Compound & Space group & Method & Volume [Å³/atom] \\
\hline
ZrTi4Se10 & P-3m1 & rVV10 & 23.1 \\